Computed values

monoclinic CaY2HfSe6 (#12)
functional: r2SCAN
E_form: -2.02 eV per atom

NiV2O5 (P-1)
functional: r²SCAN+U
remark: the magnetic order is undecided
magnetic moment: 0.25 μ_B/atom

(100) monoclinic Ti2CrCoAs2 surface (#11)
functional: r²SCAN+rVV10
E_surf: 2.16 J/m2

ScMgPS (Pnma)
functional: HSE06
calculated band gap: 1.05 eV

monoclinic TiSnSi (#6)
functional: r2SCAN
mass density: 4.87 g/cm3
energy relative to competing phases: 78 meV per atom
cohesive energy Ec: 4.66 eV per atom
density of states at the Fermi energy: 0.23 per eV per atom

cubic AlN (#203)
functional: HSE06
calculated band gap: 3.96 eV
experiment: AlN (phase not stated): band gap 6.0 eV (gate dielectric)

monoclinic Li4IrO4 (#13)
functional: r2SCAN
bulk modulus: 82 GPa

monoclinic Ca2GaSnN3 (#12)
functional: r2SCAN
E_form: -0.69 eV per atom

monoclinic BaCaTiF7 (#14)
functional: r²SCAN+U
shear modulus: 22 GPa
Young's modulus E: 59 GPa

orthorhombic YCo2Cu2Al (#65)
functional: PBEsol
shear modulus: 64 GPa
Young's modulus E: 166 GPa

hexagonal FeS (#189)
functional: HSE06
calculated band gap: 2.06 eV
experiment: FeS (P-62c): band gap 0.1 eV (p-type)

orthorhombic Ag3AlGe2 (#51)
functional: r2SCAN
magnetic moment: 0.00 μ_B/atom